First-principles data

monoclinic HfO₂ (space group P2₁/c, #14), Bᵢ, charge -2, spin 1/2, about C1 symmetry, nucleus: O with 1 B at 1.48 Å and 3 Hf at 2.08 to 2.24 Å, 1.48 Å from the atom with the most spin
functional: hybrid DFT (HSE06)
remark: this charge is never the stable one
Fermi contact hyperfine coupling a_iso of ¹⁷O: -11.2 MHz
anisotropic ¹⁷O hyperfine coupling constant b (A∥ = a + 2b): -13.6 MHz
eQV_zz/h at the ¹⁷O nucleus: -1.83 MHz
asymmetry parameter of the electric-field-gradient (EFG) tensor: 0.22
site spin magnetisation (Voronoi-cell integration): 0.085 electrons
s-orbital spin population in the atom's PAW sphere: 0.002 electrons

alpha-quartz SiO2 (space group P3221), Ga on Si's site next to N on O's site, charge +1, spin 1/2, about C1 symmetry, nucleus: O with 1 Si at 1.60 Å and 1 Ga at 1.77 Å, 2.67 Å from the atom with the most spin
functional: PBEsol on HSE06 geometries
Fermi contact hyperfine coupling a_iso of ¹⁷O: -7.51 MHz
anisotropic ¹⁷O hyperfine coupling constant b (A∥ = a + 2b): -2.23 MHz
eQV_zz/h at the ¹⁷O nucleus: -4.60 MHz
site spin magnetisation (Voronoi-cell integration): 0.014 electrons

corundum (Al₂O₃), C_O, charge +1, spin 1/2, about C1 symmetry, nucleus: O with 4 Al at 1.83 to 1.99 Å, 2.51 Å from the atom with the most spin
functional: r²SCAN on HSE06 geometries
remark: this charge is never the stable one; in a test radical the isotropic part was over 25% off the all-electron value
Fermi contact hyperfine coupling a_iso of ¹⁷O: -25.0 MHz
anisotropic ¹⁷O hyperfine coupling constant b (A∥ = a + 2b): -10.7 MHz